| formula | space group | functional | calculated max. energy gap near E_F [eV] | calculated gap between the highest occupied and lowest unoccupied levels [eV] |
|---|---|---|---|---|
| Cd2B2O5 | P-1, triclinic | CAM-B3LYP | 7.574 | 7.574 |